With DFT-PBEsol, we obtain for the Cr_Re defect in MgTaReZn [F-43m] (1-in-8 replacement) a unit-cell parameter a of 6.300 Å, an average distance from the dopant site to its 8 nearest neighbors of 2.714 Å and a change in average atomic volume of -0.301 %.
In the lab, SiC (phase not stated) shows a density of 3.22 g/cm³ (whisker). With DFT-PBEsol, we obtain for SiC [P6_3/mmc] a unit-cell parameter a of 2.859 Å, a cell length c of 4.746 Å, a mass density of 3.963 g/cm^3, an average nearest-neighbor distance of 2.033 Å and a minimum interatomic distance of 2.033 Å.
With DFT-PBE, we obtain for the Ga_Si defect in Si4C3Ge [I-42m] (1-in-16 replacement) a unit-cell parameter a of 4.687 Å, a cell length c of 9.366 Å, an average distance from the dopant site to its 3 nearest neighbors of 2.082 Å and a change in average atomic volume of 0.802 %.
With DFT (LDA), we obtain for the B_Si defect (site 1 of 2) in SnSi2Ge3 [P3m1] (x_B = 5.56%) a unit-cell parameter a of 3.980 Å, a cell length c of 9.872 Å, an average distance from the dopant site to its 4 nearest neighbors of 2.140 Å and a change in average atomic volume of -1.754 %.
With DFT-PBEsol, we obtain for B substituting for Si (site 1 of 3) in WSiC2 [P3m1] (16.7% B) a unit-cell parameter a of 3.070 Å, a cell length c of 16.42 Å, an average distance from the dopant site to its 4 nearest neighbors of 1.779 Å and a change in average atomic volume of -2.841 %.
With DFT-PBE, we obtain for the N_O defect (site 3 of 4) in YLuSi2O7 [C2] (x_N = 4.76%) a unit-cell parameter a of 6.851 Å, a b-axis length of 8.943 Å, a cell length c of 4.770 Å, an average distance from the dopant site to its 2 nearest neighbors of 1.713 Å and a change in average atomic volume of 0.565 %.
With PBE+D3(BJ), we obtain for ScVTe10 [Amm2] a unit-cell parameter a of 13.39 Å, a b-axis length of 3.863 Å, a cell length c of 14.35 Å, a mass density of 6.138 g/cm^3, an average nearest-neighbor distance of 2.829 Å and an average interlayer distance d of 7.174 Å.
With DFT (r2SCAN), we obtain for Cs4Os8O23N [C2] a unit-cell parameter a of 10.15 Å, a b-axis length of 10.16 Å and a cell length c of 10.15 Å.